Compound & Space group & Theory & Shear modulus (Hill average) [GPa] & Young's modulus (Hill average) [GPa] & Elastic constant C11 [GPa] & Elastic constant C12 [GPa] & Elastic constant C13 [GPa] & Elastic constant C33 [GPa] \\
\hline
WRuN2 & P63/mmc & PET-OMat-S (machine-learned potential) & 79.63 & 218.5 & 506.0 & 207.1 & 162.5 & 486.5 \\
ZrMoCSi & R3m & PET-MAD-S 1.6 (machine-learned potential) & 93.43 & 240.4 & 291.9 & 124.2 & 131.3 & 337.9 \\